First-principles data

| Compound | Space group | System | Method | Remark | Sharvin conductance per width GSh/W at a Fermi-level offset of -0.2 eV [G₀/nm] | Sharvin conductance per width GSh/W at a Fermi-level offset of -0.1 eV [G₀/nm] | Sharvin conductance per width GSh/W at a Fermi-level offset of +0.1 eV [G₀/nm] | Sharvin conductance per width GSh/W at a Fermi-level offset of +0.2 eV [G₀/nm] |
|---|---|---|---|---|---|---|---|---|
| titanium disilicide | #63 | substrate-free layer, 0.71 nm thick, parallel to the (001) plane, conduction along [1-10] at 300 K, 4 atomic planes thick | PBEsol on rescaled r2SCAN geometries | not checked against measurements | 5.01 | 5.37 | 4.18 | 3.08 |
| cobalt | #194 | substrate-free layer, 1.84 nm thick, parallel to the (11-20) plane, conduction along [0001] at 300 K, 15 atomic planes thick | RPBE on rescaled PBEsol geometries | not checked against measurements; a lower magnetic state may have been missed | 24.6 | 24.8 | 27.2 | 28.1 |
| niobium phosphide | #109 | substrate-free layer, 0.66 nm thick, parallel to the (112) plane, thickness: 6 atomic layers, non-equivalent faces, top termination: Nb, top-side adsorbate: N (ordered, 3.4 atoms/nm²), T = 300 K, J ∥ [11-1] | r2SCAN | not checked against measurements; magnetic here, unlike the bulk, perhaps spuriously; functionals differ widely on its moments | 1.35 | 1.74 | 2.16 | 2.81 |